Computed values

| crystal | symmetry | system | method | remark | result |
|---|---|---|---|---|---|
| Al2RhRu3Ti2 | I-4m2, tetragonal | - | PBEsol | without LO-TO splitting | highest zone-center phonon 387 cm⁻¹ |
| Fe4W | I4/mmm, tetragonal | - | PBEsol | - | density of states within about 0.2 eV of the Fermi level 0.703 states/eV per atom; spin polarisation near the Fermi level 17.06 %; shear modulus (Hill average) 86.79 GPa; Young's modulus (Hill average) 232.2 GPa; elastic constant C11 301.3 GPa; elastic constant C12 192.8 GPa |
| AgAlHg2Te4 | I-42m, tetragonal | under 6 GPa | GW (G0W0@r2SCAN) | - | calculated smallest direct gap 1.354 eV |
| O8ScV2Y | I-4, tetragonal | - | PBEsol | - | static dielectric constant 21.3 |